Relaxed structures from a DFT study of interstitial Mn in Al8SbAs7 (F-43m)

They can include metastable forms and reference structures, such as a clean host or a free molecule. Learned potentials proposed many of the starting structures, and made any amorphous part.

A periodic cell (Al32As28MnSb4, charge +3, atomic moments summing to 2.5 μB), relaxed in r2SCAN with forces of up to 0.10 eV/Å left:
65
Lattice="0 11.485 0 -11.485 0 0 0 0 11.485" pbc="T T T"
As -11.482 5.742 0.019
As -5.74 11.484 0.019
Al -4.292 1.433 1.418
Al -7.327 4.154 1.447
Al -1.418 4.272 1.403
Al -10.049 7.189 1.419
Al -7.209 10.063 1.404
Al -10.015 1.468 1.497
Al -4.125 7.356 1.456
Al -1.466 10.016 1.495
Mn -5.658 5.826 2.713
As -2.863 0.014 2.863
As -5.716 2.92 2.875
As -0.007 2.861 2.877
As -2.901 5.691 2.891
As -8.561 5.765 2.875
As -11.467 8.619 2.863
As -5.79 8.581 2.89
As -8.621 11.475 2.877
Al -7.261 1.517 4.232
Al -9.964 4.22 4.233
Al -1.499 7.289 4.235
Al -4.192 9.982 4.235
Al -1.41 1.406 4.321
Al -10.074 10.071 4.321
Al -4.241 4.222 4.421
Al -7.259 7.241 4.421
As -5.744 5.738 5.72
Sb -0.005 5.726 5.717
Sb -5.755 11.476 5.716
As -2.831 2.816 5.785
As -8.619 2.863 5.769
As -8.664 8.65 5.786
As -2.863 8.618 5.765
As -11.483 11.483 5.758
Al -10.06 1.421 7.185
Al -7.184 4.297 7.178
Al -4.302 7.18 7.171
Al -1.421 10.061 7.182
Al -4.241 1.469 7.259
Al -1.477 4.241 7.253
Al -10.012 7.24 7.258
Al -7.24 10.004 7.253
As -8.608 0.012 8.612
As -11.469 2.873 8.612
As -5.757 2.866 8.622
As -8.616 5.723 8.623
As -2.867 5.755 8.607
As -5.726 8.615 8.608
As -0.016 8.612 8.616
As -2.868 11.466 8.617
Al -1.482 1.49 9.967
Al -4.184 4.213 9.969
Al -1.407 7.157 10.044
Al -7.269 7.298 9.969
Al -9.992 9.998 9.966
Al -4.324 10.075 10.044
Al -7.173 1.407 10.058
Al -10.074 4.308 10.059
As -2.822 8.66 11.432
As -8.658 2.823 11.451
As -2.854 2.849 11.482
Sb -5.759 5.725 11.452
As -8.633 8.628 11.482
Sb 0.001 11.48 11.463

A periodic cell (Al32As28MnSb4, charge +3, atomic moments summing to 3.9 μB), relaxed in r2SCAN with forces of up to 0.13 eV/Å left:
65
Lattice="0 11.485 0 -11.485 0 0 0 0 11.485" pbc="T T T"
As -5.73 0.008 0.022
As -2.854 2.87 0.016
As -11.473 5.751 0.022
As -8.612 8.627 0.016
Al -4.287 1.438 1.428
Al -7.328 4.153 1.413
Al -1.418 4.306 1.424
Al -10.043 7.194 1.428
Al -4.105 7.377 1.393
Al -7.175 10.063 1.424
Al -9.987 1.495 1.525
Al -1.458 10.022 1.521
Mn -5.703 5.779 2.785
As -2.866 0.015 2.877
As -5.728 2.91 2.887
As -0.004 2.882 2.885
As -2.896 5.743 2.888
As -8.572 5.753 2.887
As -11.466 8.614 2.878
As -5.737 8.586 2.888
As -8.599 11.477 2.884
Al -1.402 1.411 4.32
Al -7.245 1.518 4.281
Al -9.963 4.237 4.282
Al -1.481 7.282 4.28
Al -4.199 10.001 4.28
Al -10.07 10.079 4.32
Al -4.221 4.221 4.45
Al -7.261 7.261 4.45
As -5.736 5.746 5.747
Sb -0.001 5.74 5.738
Sb -5.742 11.481 5.738
As -11.473 0.008 5.759
As -2.806 2.82 5.8
As -8.613 2.868 5.777
As -2.855 8.626 5.774
As -8.661 8.675 5.8
Al -10.052 1.429 7.195
Al -7.181 4.3 7.195
Al -4.286 7.195 7.189
Al -1.411 10.071 7.185
Al -4.238 1.492 7.273
Al -1.466 4.261 7.274
Al -9.989 7.244 7.273
Al -7.22 10.015 7.274
As -8.604 0.016 8.622
As -11.465 2.877 8.622
As -5.744 2.877 8.629
As -8.604 5.737 8.629
As -2.862 5.761 8.623
As -11.483 8.626 8.621
As -5.72 8.619 8.622
As -2.856 11.482 8.621
Al -1.479 1.517 9.993
Al -4.19 4.229 9.988
Al -1.39 7.165 10.043
Al -7.253 7.292 9.986
Al -9.965 10.003 9.994
Al -4.317 10.091 10.044
Al -7.156 1.409 10.053
Al -10.072 4.326 10.053
As -8.661 2.821 11.43
As -2.784 8.697 11.407
Sb -11.482 0.001 11.477
Sb -5.738 5.745 11.454

A periodic cell (Al32As28MnSb4, charge +1, atomic moments summing to 3.7 μB), relaxed in r2SCAN with forces of up to 0.10 eV/Å left:
65
Lattice="0 11.485 0 -11.485 0 0 0 0 11.485" pbc="T T T"
Sb -11.479 0.003 0
As -5.731 0.011 0.01
As -2.85 2.875 0.008
As -11.471 5.751 0.01
As -8.606 8.631 0.008
Al -4.286 1.439 1.43
Al -1.406 4.296 1.431
Al -10.042 7.195 1.43
Al -7.185 10.076 1.431
Al -10.001 1.481 1.509
Al -7.303 4.178 1.456
Al -4.168 7.314 1.484
Al -1.472 10.009 1.506
Mn -5.697 5.786 2.83
As -8.607 0.009 2.882
As -2.855 0.019 2.876
As -11.472 2.875 2.882
As -5.722 2.892 2.882
As -2.838 5.734 2.881
As -8.59 5.759 2.881
As -11.462 8.625 2.876
As -5.747 8.644 2.881
Al -1.402 1.422 4.317
Al -7.237 1.502 4.266
Al -9.979 4.244 4.267
Al -1.473 7.26 4.262
Al -4.222 10.009 4.263
Al -10.06 10.079 4.317
Al -4.197 4.234 4.375
Al -7.248 7.285 4.374
Sb -5.734 0.006 5.744
Sb -11.476 5.748 5.743
As -5.73 5.751 5.706
As -11.475 0.007 5.76
As -2.82 2.83 5.791
As -8.605 2.875 5.76
As -2.854 8.628 5.751
As -8.651 8.662 5.791
Al -10.044 1.436 7.187
Al -7.169 4.312 7.172
Al -4.29 7.191 7.167
Al -1.421 10.06 7.187
Al -4.252 1.481 7.262
Al -1.468 4.262 7.258
Al -10.001 7.229 7.262
Al -7.219 10.012 7.258
As -8.602 0.016 8.623
As -2.859 0 8.624
As -11.466 2.878 8.623
As -5.736 2.888 8.62
As -8.594 5.745 8.62
As -2.866 5.757 8.618
As -11.481 8.622 8.624
As -5.723 8.615 8.618
Al -1.479 1.498 9.994
Al -4.22 4.241 9.997
Al -7.24 7.262 9.996
Al -9.983 10.002 9.995
Al -7.157 1.429 10.051
Al -10.053 4.324 10.051
Al -1.413 7.175 10.053
Al -4.306 10.069 10.053
As -8.642 2.839 11.456
Sb -5.737 5.747 11.479
As -2.833 8.649 11.461

A periodic cell (Al32As28MnSb4, charge -1, atomic moments summing to 2.5 μB), relaxed in r2SCAN with forces of up to 0.12 eV/Å left:
65
Lattice="0 11.485 0 -11.485 0 0 0 0 11.485" pbc="T T T"
Sb -5.789 5.693 0.067
Al -4.255 1.408 1.388
Al -1.425 4.323 1.423
Al -10.073 7.226 1.389
Al -7.159 10.056 1.423
Al -9.979 1.503 1.476
Al -4.256 7.226 1.488
Al -1.492 9.989 1.482
Al -7.319 4.162 1.596
As -5.53 2.869 2.841
As -0.008 2.877 2.831
As -8.612 5.951 2.841
As -8.605 11.474 2.831
As -2.838 0.012 2.859
As -2.828 5.778 2.865
As -11.47 8.642 2.86
As -5.703 8.653 2.864
Al -7.281 1.575 4.138
Mn -7.435 4.045 4.084
Al -9.905 4.2 4.139
Al -1.42 1.457 4.291
Al -4.226 4.31 4.295
Al -7.171 7.256 4.295
Al -1.448 7.251 4.252
Al -4.23 10.034 4.251
Al -10.024 10.061 4.29
As -11.462 0.019 5.716
Sb -5.771 0.064 5.684
Sb -11.417 5.709 5.684
As -5.747 5.735 5.704
As -2.852 8.63 5.735
As -2.831 2.888 5.753
As -8.594 8.65 5.754
As -8.568 2.913 5.928
Al -10.052 1.43 7.189
Al -4.25 1.508 7.209
Al -1.454 4.279 7.228
Al -9.974 7.231 7.21
Al -4.297 7.184 7.153
Al -7.202 10.027 7.228
Al -1.413 10.069 7.158
Al -7.144 4.337 7.27
As -8.594 0.016 8.611
As -2.864 0.007 8.585
As -11.465 2.888 8.612
As -5.69 2.889 8.642
As -8.593 5.791 8.642
As -2.866 5.761 8.601
As -11.475 8.617 8.585
As -5.72 8.616 8.601
Al -7.161 1.452 10.039
Al -1.48 1.5 9.969
Al -10.03 4.32 10.04
Al -4.234 4.279 10.027
Al -7.203 7.248 10.027
Al -1.427 7.19 10.034
Al -9.982 10.002 9.969
Al -4.292 10.055 10.034
Sb -11.483 -0.001 11.469
As -5.729 0.003 11.462
As -8.613 2.868 11.452
As -2.835 2.882 11.47
As -11.478 5.753 11.462
As -8.6 8.647 11.47
As -2.873 8.608 11.469

A periodic cell (Al32As28MnSb4, charge +5), relaxed in r2SCAN with forces of up to 0.21 eV/Å left:
65
Lattice="0 11.485 0 -11.485 0 0 0 0 11.485" pbc="T T T"
Sb -5.739 5.734 0.043
As -8.607 8.597 0.036
As -2.886 2.853 0.107
Mn -1.444 1.448 1.449
Al -4.47 1.45 1.438
Al -1.455 4.462 1.448
Al -10.067 7.168 1.434
Al -7.185 10.064 1.437
Al -9.89 1.563 1.541
Al -7.248 4.245 1.511
Al -4.24 7.263 1.508
Al -1.542 9.881 1.543
As -2.846 0.05 2.837
As -5.764 2.888 2.916
As -0.108 2.859 2.882
As -8.602 5.775 2.854
As -2.909 5.757 2.907
As -11.462 8.609 2.882
As -5.76 8.622 2.858
As -8.632 11.461 2.902
Al -1.508 7.262 4.24
Al -7.257 1.514 4.266
Al -9.89 4.333 4.306
Al -4.343 4.335 4.338
Al -7.17 7.185 4.335
Al -10.072 10.043 4.341
Al -4.303 9.951 4.302
Al -1.441 1.448 4.463
Sb -0.047 5.734 5.737
As -8.622 8.618 5.734
As -8.629 2.86 5.772
As -2.917 2.888 5.758
As -5.755 5.757 5.753
As -2.861 8.623 5.754
Sb -5.757 11.475 5.756
As -0.002 11.47 5.769
Al -10.073 1.429 7.183
Al -1.511 4.245 7.244
Al -7.174 4.335 7.171
Al -9.962 7.23 7.222
Al -4.336 7.186 7.167
Al -7.251 9.966 7.248
Al -1.439 10.062 7.181
Al -4.265 1.516 7.254
As -8.623 0.026 8.619
As -11.47 2.897 8.618
As -5.774 2.861 8.625
As -8.615 5.735 8.614
As -2.857 5.775 8.597
As -5.737 8.618 8.619
As -0.037 8.595 8.601
As -2.905 11.46 8.628
Al -1.546 1.565 9.887
Al -4.305 4.333 9.888
Al -9.882 9.874 9.879
Al -7.224 7.231 9.962
Al -7.187 1.429 10.07
Al -10.056 4.346 10.053
Al -1.435 7.168 10.064
Al -4.344 10.043 10.069
Sb -11.479 0.015 11.476
As -8.621 2.899 11.466
As -11.481 5.759 11.479
As -2.883 8.61 11.459
As -5.773 11.469 11.483

A periodic cell (Al32As28MnSb4, charge +5, atomic moments summing to 3.8 μB), relaxed in r2SCAN:
65
Lattice="0 11.485 0 -11.485 0 0 0 0 11.485" pbc="T T T"
As -2.934 2.905 0.019
Sb -5.768 5.731 0.01
As -8.627 8.612 0.025
Al -4.456 1.446 1.446
Mn -1.445 1.461 1.419
Al -1.452 4.445 1.432
Al -10.087 7.188 1.431
Al -7.196 10.086 1.426
Al -9.93 1.535 1.499
Al -7.274 4.256 1.506
Al -4.24 7.307 1.503
Al -1.519 9.945 1.498
As -8.624 5.786 2.849
As -2.922 0.022 2.896
As -5.776 2.906 2.894
As -0.042 2.908 2.912
As -2.922 5.752 2.895
As -5.803 8.614 2.857
As 0.001 8.633 2.874
As -8.642 11.475 2.886
Al -7.268 1.534 4.242
Al -1.515 7.301 4.231
Al -9.907 4.318 4.279
Al -4.36 4.337 4.338
Al -7.195 7.177 4.329
Al -4.291 9.938 4.277
Al -10.08 10.069 4.331
Al -1.466 1.446 4.432
Sb -5.765 0.006 5.741
Sb -0.04 5.736 5.74
As -5.77 5.762 5.749
As -8.631 8.63 5.721
As -0.013 0.004 5.758
As -8.632 2.869 5.774
As -2.916 2.905 5.751
As -2.885 8.614 5.771
Al -10.084 1.438 7.176
Al -7.183 4.339 7.165
Al -4.348 7.179 7.172
Al -9.972 7.28 7.232
Al -7.251 9.989 7.234
Al -1.445 10.079 7.168
Al -4.25 1.534 7.253
Al -1.521 4.256 7.255
As -8.611 0.037 8.587
As -11.48 2.897 8.611
As -5.796 2.867 8.613
As -8.635 5.731 8.617
As -2.87 5.787 8.599
As -5.743 8.63 8.607
As -0.048 8.607 8.599
As -2.907 11.467 8.616
Al -1.52 1.534 9.904
Al -4.286 4.316 9.889
Al -9.882 9.909 9.858
Al -7.246 7.288 9.961
Al -7.198 1.435 10.066
Al -10.08 4.339 10.062
Al -1.448 7.185 10.065
Al -4.354 10.069 10.059
Sb -11.432 11.399 11.402
As -5.781 0.004 11.477
As -8.634 2.897 11.458
As -0.01 5.773 11.475
As -2.899 8.632 11.455

A periodic cell (Al32As28MnSb4, atomic moments summing to 3.1 μB), relaxed in r2SCAN with forces of up to 0.13 eV/Å left:
65
Lattice="0 11.485 0 -11.485 0 0 0 0 11.485" pbc="T T T"
Sb -11.48 0.003 0.002
As -5.731 0.012 0.006
As -2.847 2.877 0.012
Sb -5.74 5.742 0.03
As -11.47 5.75 0.006
As -8.604 8.634 0.012
Al -4.297 1.444 1.432
Al -1.409 4.311 1.439
Al -10.037 7.184 1.433
Al -7.171 10.073 1.439
Al -9.998 1.484 1.509
Al -7.307 4.173 1.46
Al -4.184 7.298 1.504
Al -1.48 10.001 1.504
As -8.606 0.008 2.88
As -2.857 0.019 2.874
As -11.473 2.876 2.881
As -5.733 2.887 2.863
As -8.592 5.748 2.863
Mn -5.721 5.76 2.868
As -2.829 5.75 2.868
As -11.462 8.624 2.874
As -5.731 8.652 2.867
Al -1.417 1.435 4.314
Al -7.229 1.508 4.256
Al -9.973 4.253 4.255
Al -1.477 7.255 4.259
Al -4.227 10.005 4.259
Al -10.047 10.065 4.314
Al -4.258 4.306 4.36
Al -7.174 7.224 4.36
As -11.473 0.009 5.748
Sb -5.736 0.005 5.744
Sb -11.476 5.747 5.743
As -8.595 2.887 5.76
As -2.853 2.861 5.755
As -5.719 5.762 5.785
As -8.62 8.628 5.755
As -2.852 8.63 5.757
Al -10.04 1.441 7.175
Al -4.251 1.494 7.25
Al -7.161 4.321 7.193
Al -1.486 4.261 7.242
Al -9.987 7.231 7.25
Al -4.289 7.192 7.186
Al -7.221 9.995 7.243
Al -1.417 10.065 7.183
As -8.603 0.009 8.611
As -2.861 0.006 8.619
As -11.472 2.878 8.61
As -5.733 2.883 8.631
As -8.599 5.748 8.63
As -2.859 5.757 8.627
As -11.476 8.621 8.619
As -5.724 8.623 8.626
Al -7.159 1.422 10.048
Al -1.48 1.5 9.995
Al -10.059 4.323 10.047
Al -4.23 4.253 10.014
Al -7.228 7.252 10.013
Al -9.982 10.001 9.995
Al -1.411 7.174 10.058
Al -4.307 10.071 10.058
As -8.646 2.836 11.445
As -2.845 8.636 11.466

A periodic cell (Al32As28MnSb4, charge +2, atomic moments summing to 4.5 μB), relaxed in r2SCAN:
65
Lattice="0 11.485 0 -11.485 0 0 0 0 11.485" pbc="T T T"
As -2.862 2.863 -0.001
As -11.483 5.743 0.009
As -8.618 8.62 0
As -5.738 11.484 0.008
Al -4.291 1.429 1.416
Al -7.328 4.153 1.401
Al -1.428 4.29 1.413
Al -10.052 7.19 1.416
Al -4.131 7.351 1.37
Al -7.191 10.054 1.413
Al -10.01 1.471 1.503
Al -1.462 10.019 1.5
Mn -5.712 5.769 2.804
As -2.873 0.003 2.868
As -5.738 2.896 2.879
As -0.004 2.873 2.87
As -8.585 5.743 2.879
As -2.901 5.738 2.873
As -11.478 8.608 2.869
As -5.743 8.58 2.873
As -8.608 11.477 2.871
Al -1.41 1.406 4.304
Al -7.258 1.49 4.269
Al -9.991 4.223 4.269
Al -1.493 7.254 4.265
Al -4.228 9.989 4.265
Al -10.075 10.072 4.304
Al -4.218 4.205 4.434
Al -7.276 7.263 4.433
Sb -11.483 5.741 5.731
As -5.742 5.739 5.732
Sb -5.741 11.483 5.731
As 0.001 11.483 5.748
As -2.812 2.81 5.795
As -8.62 2.86 5.761
As -2.862 8.62 5.754
As -8.672 8.669 5.795
Al -10.059 1.421 7.183
Al -7.194 4.287 7.182
Al -4.289 7.192 7.177
Al -1.425 10.057 7.177
Al -4.261 1.468 7.254
Al -1.468 4.255 7.255
Al -10.013 7.221 7.254
Al -7.226 10.012 7.255
As -8.613 0.006 8.615
As -11.475 2.867 8.614
As -5.747 2.871 8.614
As -8.611 5.734 8.614
As -2.87 5.749 8.611
As -11.484 8.619 8.608
As -5.732 8.612 8.612
As -2.863 11.482 8.608
Al -7.165 1.408 10.039
Al -1.487 1.49 9.983
Al -4.216 4.219 9.975
Al -10.075 4.316 10.038
Al -1.4 7.163 10.027
Al -7.264 7.266 9.974
Al -9.991 9.995 9.983
Al -4.317 10.081 10.027
As -8.666 2.816 11.427
As -2.793 8.687 11.403
Sb -11.478 0.004 11.471
Sb -5.739 5.745 11.452

A periodic cell (Al32As28MnSb4, charge +4, atomic moments summing to 1.6 μB), relaxed in r2SCAN:
65
Lattice="0 11.485 0 -11.485 0 0 0 0 11.485" pbc="T T T"
As -2.908 2.872 0.047
Sb -5.746 5.729 0.02
As -8.598 8.591 0.023
Al -4.445 1.431 1.445
Mn -1.404 1.462 1.404
Al -1.439 4.434 1.435
Al -10.063 7.168 1.429
Al -7.174 10.06 1.426
Al -9.924 1.523 1.497
Al -7.251 4.231 1.495
Al -4.244 7.256 1.497
Al -1.516 9.901 1.514
As -8.602 5.761 2.848
As -2.866 0.05 2.862
As -5.765 2.885 2.899
As -0.049 2.874 2.906
As -2.897 5.745 2.895
As -11.464 8.606 2.881
As -5.763 8.614 2.861
As -8.632 11.46 2.873
Al -7.248 1.489 4.241
Al -1.498 7.256 4.243
Al -9.892 4.304 4.292
Al -4.332 4.313 4.33
Al -7.168 7.168 4.321
Al -4.271 9.937 4.27
Al -10.06 10.046 4.326
Al -1.448 1.431 4.44
As -5.745 5.744 5.743
Sb -0.021 5.729 5.744
As -8.611 8.61 5.723
Sb -5.741 11.481 5.741
As -8.61 2.843 5.764
As -2.901 2.885 5.762
As -2.862 8.613 5.761
As -11.476 11.469 5.758
Al -10.065 1.417 7.176
Al -4.242 1.49 7.248
Al -1.497 4.231 7.249
Al -7.164 4.318 7.162
Al -9.952 7.235 7.223
Al -4.322 7.167 7.166
Al -7.228 9.966 7.227
Al -1.428 10.059 7.171
As -8.595 0.015 8.592
As -5.767 2.843 8.609
As -11.459 2.877 8.616
As -8.611 5.717 8.609
As -2.849 5.761 8.601
As -5.725 8.61 8.608
As -0.024 8.591 8.596
As -2.876 11.458 8.629
Al -1.502 1.525 9.917
Al -4.295 4.305 9.889
Al -7.224 7.235 9.95
Al -9.867 9.882 9.865
Al -7.179 1.417 10.063
Al -10.054 4.321 10.052
Al -1.431 7.168 10.062
Al -4.329 10.045 10.058
Sb -11.439 11.387 11.432
As -8.62 2.877 11.457
As -11.474 5.753 11.472
As -2.884 8.606 11.461
As -5.761 11.469 11.473

A periodic cell (Al32As28MnSb4, charge +4, atomic moments summing to 3.4 μB), relaxed in r2SCAN with forces of up to 0.19 eV/Å left:
65
Lattice="0 11.485 0 -11.485 0 0 0 0 11.485" pbc="T T T"
As -2.863 2.852 0.014
As 0.001 5.741 0.014
As -8.629 8.618 0.014
As -5.74 11.482 0.015
Al -4.302 1.423 1.421
Al -7.336 4.145 1.406
Al -1.427 4.295 1.407
Al -10.059 7.18 1.421
Al -4.104 7.377 1.368
Al -7.186 10.055 1.407
Al -9.986 1.496 1.51
Al -1.471 10.01 1.513
Mn -5.697 5.784 2.755
As -2.874 0.008 2.869
As -5.731 2.906 2.877
As -0.018 2.872 2.879
As -2.913 5.728 2.875
As -8.575 5.75 2.877
As -11.473 8.607 2.87
As -5.754 8.568 2.874
As -8.61 11.463 2.879
Al -7.26 1.52 4.245
Al -9.961 4.221 4.245
Al -1.501 7.273 4.243
Al -4.208 9.981 4.243
Al -1.413 1.399 4.314
Al -10.083 10.069 4.314
Al -4.238 4.214 4.448
Al -7.267 7.244 4.448
As -5.744 5.737 5.743
Sb -0.009 5.733 5.737
Sb -5.748 11.473 5.737
As 0 11.482 5.747
As -2.814 2.814 5.786
As -8.622 2.858 5.78
As -2.87 8.611 5.77
As -8.667 8.668 5.787
Al -10.068 1.413 7.183
Al -7.185 4.296 7.186
Al -4.302 7.179 7.183
Al -1.42 10.061 7.166
Al -4.242 1.493 7.258
Al -1.478 4.246 7.263
Al -9.988 7.239 7.258
Al -7.235 10.003 7.264
As -8.612 0.012 8.612
As -11.469 2.87 8.612
As -5.757 2.865 8.624
As -8.616 5.723 8.623
As -2.868 5.753 8.614
As -5.728 8.613 8.614
As -0.014 8.614 8.609
As -2.867 11.467 8.609
Al -7.164 1.398 10.048
Al -1.493 1.511 9.958
Al -4.191 4.211 9.96
Al -10.084 4.317 10.048
Al -1.397 7.152 10.035
Al -7.271 7.29 9.96
Al -9.971 9.988 9.959
Al -4.33 10.084 10.035
As -8.664 2.817 11.419
Sb -5.743 5.74 11.442
As -2.787 8.695 11.389
Sb -0.002 11.481 11.478

A periodic cell (Al32As28MnSb4, charge +2, atomic moments summing to 4.4 μB), relaxed in r2SCAN:
65
Lattice="0 11.485 0 -11.485 0 0 0 0 11.485" pbc="T T T"
As -2.86 2.858 0.006
Sb -11.465 11.472 0.001
Al -10.025 7.178 1.313
Al -4.297 1.42 1.426
Al -7.168 4.167 1.438
Al -1.425 4.294 1.42
Al -1.547 10.031 1.44
Al -7.144 10.06 1.41
Al -9.984 1.491 1.486
Al -4.229 7.216 1.485
As -8.574 0.012 2.841
As -8.568 5.735 2.834
As -11.466 8.63 2.84
As -5.705 8.631 2.84
As -2.862 0.004 2.882
As -5.713 2.854 2.883
As -0.001 2.863 2.86
As -2.856 5.717 2.861
Al -1.418 1.426 4.311
Al -7.22 1.491 4.252
Al -9.983 4.187 4.251
Al -4.293 4.3 4.312
Mn -10.036 7.152 4.314
Al -7.044 7.179 4.293
Al -1.533 7.221 4.252
Al -4.23 9.988 4.254
Al -10.027 10.157 4.294
As -11.482 0.004 5.749
As -2.88 2.838 5.733
As -5.715 5.722 5.749
As -8.57 8.634 5.735
Sb -5.735 11.476 5.736
As -8.593 2.863 5.755
Sb -0.083 5.637 5.835
As -2.858 8.612 5.754
Al -10.044 1.425 7.171
Al -7.154 4.296 7.177
Al -4.294 7.159 7.171
Al -1.422 10.049 7.176
Al -4.252 1.467 7.251
Al -1.592 4.127 7.346
Al -9.983 7.219 7.285
Al -7.169 10.031 7.303
As -8.612 0.005 8.615
As -11.465 2.837 8.633
As -5.74 2.859 8.613
As -8.595 5.716 8.61
As -2.881 5.74 8.635
As -5.712 8.589 8.617
As 0 8.609 8.61
As -2.86 11.463 8.612
Al -1.497 1.465 10.004
Al -4.254 4.222 10.005
Al -10.045 4.299 10.047
Al -7.219 7.219 9.979
Al -1.418 7.159 10.048
Al -9.984 9.986 9.98
Al -7.157 1.42 10.051
Al -4.297 10.046 10.053
As -5.72 -0.001 11.474
As -8.613 2.856 11.467
As -11.481 5.722 11.469
Sb -5.736 5.739 11.482
As -8.574 8.63 11.457
As -2.863 8.589 11.468

A periodic cell (Al32As28MnSb4, charge +1, atomic moments summing to 3.9 μB), relaxed in r2SCAN with forces of up to 0.21 eV/Å left:
65
Lattice="0 11.485 0 -11.485 0 0 0 0 11.485" pbc="T T T"
As -0.036 5.75 0.022
Al -9.919 1.49 1.441
Al -4.333 1.453 1.427
Al -1.501 4.288 1.405
Al -10.066 7.202 1.412
Al -4.297 7.351 1.442
Al -7.191 10.081 1.423
Al -7.251 4.294 1.488
Al -1.494 10.022 1.486
As -2.902 0.012 2.847
As -11.452 2.861 2.841
As -5.777 2.882 2.847
As -2.924 5.821 2.842
As -8.617 0.015 2.878
As -8.626 5.795 2.857
As -11.474 8.648 2.854
As -5.772 8.655 2.876
Al -9.941 4.263 4.236
Al -1.523 7.335 4.233
Al -4.259 10.008 4.249
Al -1.471 1.403 4.266
Al -7.261 1.525 4.254
Al -4.384 4.316 4.264
Mn -1.494 4.288 4.271
Al -7.185 7.2 4.308
Al -10.07 10.085 4.311
Sb -5.743 0.036 5.729
As -0.021 0.034 5.734
As -5.753 5.763 5.733
As -8.601 8.668 5.725
As -8.62 2.896 5.768
As -2.9 2.888 5.776
Sb -11.436 5.837 5.779
As -2.894 8.651 5.769
Al -10.068 1.454 7.174
Al -7.188 4.347 7.177
Al -4.333 7.202 7.175
Al -7.233 10.04 7.241
Al -1.438 10.082 7.176
Al -4.301 1.485 7.295
Al -1.489 4.295 7.297
Al -9.929 7.344 7.284
As -8.626 0.04 8.609
As -2.87 0.019 8.617
As -11.475 2.896 8.619
As -5.766 2.915 8.619
As -8.622 5.772 8.619
As -2.888 5.795 8.617
As -5.747 8.647 8.607
As -0.016 8.649 8.62
Al -7.186 1.455 10.047
Al -1.501 1.523 9.985
Al -4.26 4.284 9.983
Al -7.242 7.274 9.992
Al -9.994 10.026 9.992
Al -4.33 10.085 10.046
Al -10.074 4.35 10.056
Al -1.436 7.196 10.056
As -5.758 0.027 11.479
Sb -0.002 0.037 11.481
As -8.606 2.926 11.458
As -2.911 2.874 11.463
Sb -5.746 5.779 11.482
As -8.624 8.644 11.484
As -2.86 8.663 11.458

A periodic cell (Al32As28MnSb4, charge +1, atomic moments summing to 3.9 μB), relaxed in r2SCAN:
65
Lattice="0 11.485 0 -11.485 0 0 0 0 11.485" pbc="T T T"
As -8.616 2.844 0.011
As -11.476 5.715 0.011
Sb -5.727 5.739 0.035
Sb -0.035 11.435 0.044
As -5.74 11.464 0.013
Al -1.434 4.295 1.439
Al -10.059 7.154 1.445
Al -7.283 10.037 1.444
Al -10.011 1.47 1.499
Al -4.31 1.518 1.454
Al -7.246 4.238 1.499
Al -4.202 7.199 1.547
Mn -4.245 9.961 1.479
Al -1.502 9.909 1.565
As -2.872 0.074 2.902
As -5.766 2.872 2.895
As 0 2.868 2.872
As -8.629 5.723 2.877
As -2.851 5.703 2.905
As -11.473 8.564 2.911
As -5.83 8.592 2.891
As -8.639 11.483 2.896
Al -7.24 1.472 4.27
Al -9.989 4.224 4.273
Al -4.315 4.286 4.323
Al -1.485 7.197 4.283
Al -4.217 9.942 4.285
Al -10.058 10.03 4.322
Al -1.379 1.474 4.371
Al -7.238 7.103 4.373
Sb -5.737 11.459 5.746
As -8.61 2.847 5.765
As -2.876 2.859 5.754
Sb -11.476 5.708 5.772
As -5.741 5.717 5.755
As -8.63 8.598 5.755
As -2.856 8.577 5.77
As -11.476 11.466 5.758
Al -10.049 1.417 7.196
Al -4.254 1.477 7.239
Al -7.181 4.289 7.19
Al -4.317 7.153 7.184
Al -7.245 9.976 7.238
Al -1.432 10.037 7.179
Al -1.491 4.219 7.258
Al -9.986 7.203 7.258
As -11.481 2.84 8.635
As -5.74 2.859 8.624
As -8.605 5.713 8.636
As -2.879 5.724 8.615
As -11.484 8.607 8.61
As -5.766 8.579 8.602
As -8.616 11.463 8.631
As -2.857 11.482 8.604
Al -7.198 1.442 10.033
Al -1.487 1.464 10.015
Al -4.256 4.246 10.006
Al -1.373 7.099 9.997
Al -7.233 7.207 10.013
Al -10.01 9.979 10.01
Al -4.31 10.023 9.951
Al -10.049 4.279 10.059
As -2.863 8.572 11.386
As -2.86 2.874 11.48
As -8.637 8.583 11.483

A periodic cell (Al32As28MnSb4, atomic moments summing to 3.3 μB), relaxed in r2SCAN:
65
Lattice="0 11.485 0 -11.485 0 0 0 0 11.485" pbc="T T T"
As -0.039 5.71 0.018
Al -4.386 1.488 1.384
Al -1.469 4.22 1.45
Al -10.082 7.172 1.406
Al -7.182 10.043 1.411
Al -9.933 1.528 1.526
Mn -1.533 1.68 1.514
Al -7.244 4.273 1.472
Al -4.234 7.252 1.491
Al -1.489 9.966 1.462
As -2.862 0.027 2.833
As -2.87 5.733 2.845
As -8.595 5.798 2.841
As -5.763 2.9 2.857
As -11.476 8.622 2.852
As -5.734 8.638 2.851
As -8.605 11.457 2.86
As -11.36 2.902 2.982
Al -7.26 1.514 4.223
Al -1.514 7.25 4.209
Al -4.268 10.012 4.248
Al -9.921 4.346 4.289
Al -4.309 4.32 4.284
Al -7.16 7.203 4.299
Al -10.058 10.052 4.3
Al -1.405 1.494 4.352
Sb -5.747 0.045 5.722
As -8.607 2.893 5.741
As -2.879 2.901 5.736
As -5.744 5.755 5.72
Sb -0.011 5.793 5.734
As -8.611 8.628 5.725
As -2.872 8.635 5.712
As -0.004 11.479 5.733
Al -10.066 1.452 7.146
Al -4.324 7.203 7.137
Al -4.246 1.516 7.233
Al -7.179 4.325 7.159
Al -1.495 4.274 7.218
Al -9.987 7.259 7.237
Al -7.233 10.014 7.206
Al -1.434 10.044 7.158
As -8.606 0.042 8.581
As -5.762 2.891 8.586
As 0.001 2.892 8.587
As -8.626 5.741 8.602
As -2.864 5.798 8.572
As -5.752 8.628 8.585
As -0.006 8.632 8.618
As -2.885 11.457 8.58
Al -1.549 1.524 9.909
Al -4.307 4.343 9.901
Al -9.959 10.008 9.938
Al -7.173 1.453 10.041
Al -10.076 4.323 10.049
Al -7.261 7.258 9.963
Al -4.325 10.05 10.032
Al -1.427 7.171 10.057
As -3.001 2.895 11.345
Sb -11.468 0.036 11.446
As -2.876 8.619 11.449
As -8.614 2.895 11.458
Sb -5.758 5.792 11.473
As -8.642 8.629 11.469
As -5.76 11.477 11.462
